RhZr3N [No. 63], (110) slab, 12.5 Å slab by DFT-PBEsol -> electron work function 3.32 eV
Al2CuRh [No. 67] by DFT-r2SCAN -> cell parameter a 5.075 angstrom, unit-cell parameter b 8.073 angstrom, unit cell dimension c 5.144 angstrom, ρ 6.947 g/cc, average nearest-neighbour interatomic distance 2.543 angstrom, average distance from Rh to its 14 nearest neighbors 2.752 angstrom
Cu2RhMg3 [No. 123], (110) slab, 8.9 Å slab by DFT-r2SCAN -> specific surface energy 1.35 J m-2
Al6IrSi2 [No. 157], Ru_Ir, 1 in every 6 substituted by SCAN (remark: doubtful) -> DOS within ~0.4 eV of EF 0.254 states/eV per atom
Ag3PTe4 [No. 31], (110) slab, 11.3 Å slab by BLYP -> VBM depth below vacuum 4.69 eV
AgTi3 [No. 129], (100) slab, 8.6 Å slab by DFT-HSE06 -> DOS within ~0.2 eV of EF 0.645 states/eV per atom
BeSr3N2O [No. 123], (110) slab, 5.3 Å slab by DFT-HSE06 -> specific surface energy 0.53 J m-2
Ti3Se4 [No. 12], (010) slab, 8.7 Å slab by DFT-PBEsol -> DOS within ~0.2 eV of EF 0.867 states/eV per atom
ZnZrSc4 [No. 123] by r2SCAN+SOC -> DOS within ~0.4 eV of EF 1.191 states/eV per atom
thallium gallium diselenide (TlGaSe2) [No. 140], (100) slab, 4.0 Å slab by DFT (LDA) -> electron affinity 5.01 eV
InGeS3 [No. 162], 2D slab, layer count 2 by MS0 -> VBM depth below vacuum 6.49 eV
Al4RhYGe2 [No. 166], (11-20) slab, 6.1 Å slab by DFT-HSE06 -> calculated VBM–CBM gap 0.00 eV
CuCoRhIr [No. 156], (11-20) slab, 6.6 Å slab by DFT-PBEsol -> specific surface energy 2.74 J m-2
Nb4W2C5 [C2], N substituting for C (site 4 of 5), 1 in 15 by HISS -> DOS within ~0.4 eV of EF 0.323 states/eV per atom
AgPt2Sc [No. 139] by r2SCAN+SOC -> DOS within ~0.4 eV of EF 0.330 states/eV per atom
AuCu3La2As4 [No. 21], P_As (site 3 of 3), 1 in every 12 substituted by PET-MAD-S 1.6 (machine-learned potential) -> ΔE_sub -0.19 eV
Hg6TeSSe4 [No. 8] by SOGGA -> incompressibility 52 GPa
Ga3In4N7 [No. 119], C_N (site 1 of 4), 7.14% C-doped by DFT-PBEsol -> calculated highest occupied to lowest unoccupied eigenvalue gap 0.000 eV
Zn3SbI3 [No. 6], Bi_Sb, 1 in every 4 substituted by DFT-r2SCAN -> cell parameter a 7.235 angstrom, unit-cell parameter b 4.421 angstrom, unit cell dimension c 7.577 angstrom, average of the 4 shortest interatomic distances from the doping site 2.621 angstrom, change in cell volume per atom 0.952 %
Cu2MgSiS3Se [No. 8] by DFT-PBEsol -> calculated VBM–CBM gap 1.39 eV
Sc5Cu4Al, (101) film, about 13 Å thick ({510} on the underlying cubic axes), with Au for the outermost Cu by DFT-r2SCAN (remark: doubtful) -> electron work function 3.72 eV
Al4InRh5 [No. 123], (110) slab, 8.4 Å slab by DFT-r2SCAN -> average nearest-neighbour interatomic distance 2.562 angstrom, geometric slab thickness excluding atomic radii 7.021 angstrom, shortest nearest-neighbor distance 2.504 angstrom
GeSiC [No. 119], Ga_Si, 1 in every 10 substituted by DFT-r2SCAN -> ΔE_sub -0.45 eV
hexagonal perovskite Nb4Ba5O15 by AM05 (remark: doubtful: it includes the strain energy of another functional's geometry) -> enthalpy of formation -3.03 eV per atom
purple plague (AuAl2) [Fm-3m], Ga substituting for Al, 1 in 16 by vdW-DF2 (remark: doubtful: it includes the strain energy of another functional's geometry) -> ΔE_sub 0.77 eV
PdBaGeSi2 [No. 107] by HSE12s -> calculated VBM–CBM gap 0.00 eV
V4C3 [R-3m] by BLYP -> DOS within ~0.2 eV of EF 0.503 states/eV per atom
AlMo2 [No. 164], V_Al^{0}, supercell of 27 atoms by OFR2 -> DOS within ~0.4 eV of EF 0.532 states/eV per atom
Ta4CoP [P4/mcc], (101) surface, 3.8 Å film by DFT-r2SCAN -> average nearest-neighbour interatomic distance 2.499 angstrom, geometric slab thickness excluding atomic radii 2.683 angstrom, shortest nearest-neighbor distance 2.313 angstrom
Ni3Pd2Co2 [No. 44], (100) slab, 6.4 Å slab by DFT (LDA) -> net magnetization 0.93 Bohr magnetons per atom
Bi2CuY [No. 129], (101) slab, 8.1 Å slab by DFT-r2SCAN -> average nearest-neighbour interatomic distance 2.809 angstrom, geometric slab thickness excluding atomic radii 7.018 angstrom, shortest nearest-neighbor distance 2.589 angstrom
Rh4Y2MgP3 [No. 21], Hf_Y, 1 in every 6 substituted by PET-OMAD-S (machine-learned potential) -> ΔE_sub 0.90 eV